DFT results

## Hf7 N8 W1 [Fm-3m, No. 225]
r2SCAN+rVV10 results
modulus of rigidity (G): 166 GPa
Young's modulus of elasticity: 419 GPa

## Ge2 Na1 O6 Sc1 [C2/c, No. 15]
G₀W₀@r2SCAN results
theoretical G0W0 band gap: 6.62 eV

## O12 Y4 Zr3(1-20) surface [P-1, No. 2]
r²SCAN results
surface energy σ: 1.10 J/m^2

## Y4TaN5 [I4], (001) surface
r²SCAN results
remark: on the Y4TaN4 side of (001), next to N and Y
dissociation barrier of adsorbed H2 (r2SCAN): 0.34 eV
Ea(H2(g) dissociative adsorption, r2SCAN): 0.216 eV
final-state energy for H2 dissociation onto adjacent sites (r2SCAN): -0.30 eV
r2SCAN saddle-point energy for H2 dissociation: 0.22 eV

## C2 Nb2 V1 [C2/m, No. 12]
r²SCAN results
volumetric mass density: 7.09 g/cm^3
energy relative to competing phases: 34 meV per atom
E_coh per atom: 7.15 eV per atom
total density of states (TDOS) at EF: 0.41 per eV per atom

## Mg2 P4 Si1 Sn1 [I-4, No. 82]
HSE06 results
formation energy of the most stable exchange antisite pair: 0.21 eV

## Cu2 K1 Nb1 S4 [Ama2, No. 40]
r²SCAN results
volume per atom: 23.7 Å³/atom

## K3Tl3Bi2 [Cmcm]
r2SCAN+rVV10 results
E_form: -0.32 eV per atom

## Al3 Cd1 Ga1 Sb4 Se1 [R3m, No. 160]
DD-RSH-CAM with spin-orbit coupling results
theoretical smallest vertical gap relative to the band gap Eg, both from DD-RSH-CAM: 0.01 eV

## Ca1 Hf1 N2 [R-3m, No. 166]
r²SCAN results
volumetric mass density: 7.88 g/cm^3
energy relative to competing phases: -183 meV per atom
E_coh per atom: 6.32 eV per atom

## Pr3BiO6 [R-3]
HSE06 results
remark: 4f levels left out
theoretical min. direct gap: 3.85 eV

## Lu3 Ni6 Si2(310) surface [Im-3m, No. 229], spin polarisation off
r²SCAN results
surface energy σ: 2.03 J/m^2

## O6 Pb2 Ti1 Zr1 [P4mm, No. 99]
r²SCAN results
elongation of the Wulff polyhedron: 1
area-averaged γ of the equilibrium crystal shape (ECS): 0.893 J/m^2

## BiAlTeO6 [P312], (0001) surface
r2SCAN+rVV10 results
surface energy σ: 1.01 J/m^2

## Ba1 F4 Ni1 [Cmc2_1, No. 36]
HSE06 results
net spin moment: 0.00 μB per atom

## Cu2 K2 S4 Zr1 [C2/m, No. 12]
r2SCANh results
E_form: -1.33 eV per atom